DFT results

[r²SCAN+rVV10] amorphous phase of GeSe, reaction Ge-Ge + HCl → Ge-Cl + H-Ge of one molecule with one Ge-Ge bond, at one 2.52 Å bond picked as typical, with the attacked Ge bonded to 4 Ge, and the leaving Ge to 2 Se and 2 Ge at angles of 85°, 114° and 120° to the bond, in the product (remark: a learned potential made the glass; other bonds change too): d(Ge_attacked–Ge_leaving) = 3.68 Å, distance between the attacked Ge and the Cl of the molecule = 2.24 Å, separation of the migrating hydrogen from the molecule-derived chlorine = 2.53 Å, Ge···H distance (leaving atom to transferred atom) = 1.55 Å